Calculated properties

With ωB97X-D3(BJ), we obtain for gaseous V(NtBu)H3⁻ (doublet, anion of: (tert-butylimido)trihydridovanadium) a largest H-V-N angle of 115 degrees.